DFT results

Ba4CuFe3O12 in Im-3m
functional: r²SCAN+U
largest atomic magnetic moment: 3.38 μ_B
saturation magnetic polarisation J_s: 0.48 T
magnitude of the spin polarization at the Fermi level: 27 %
min(E_non-FM) − E_FM: 34 meV per magnetic atom

Li2EuNbO2N2 in Fmm2
functional: the free ion's multiplets
effective paramagnetic moment μ_eff of the isolated f-electron ion at 300 K: 3.1 μ_B

CrH₂Ni₂ in No. 164, spin-paired calculation
functional: r2SCAN meta-GGA
theoretical density: 7.85 g/cm³
atomization energy per atom: 3.39 eV per atom
total density of states (TDOS) at E_F: 0.748 per eV per atom

CTaV in No. 156
functional: r2SCAN meta-GGA
enthalpy of formation: -0.58 eV per atom